r2SCAN on r2SCAN+rVV10 geometries run on isolated slab with 6 metal-atom layers built from bulk P21/c ZrO2 in the (001) orientation, 2×1 cell with bare faces: 1 Si substituted for Zr, 54 Å² cell, dopants in the central layers (remark: not checked against measurements; the doped film is only metastable) finished: dissolution energy of SiO2 (α-cristobalite) with formation of monoclinic ZrO2 = 1.260 eV per Si, vacuum-level step change abs(ΔE_vac(doped) − ΔE_vac(undoped)) = 0.01 eV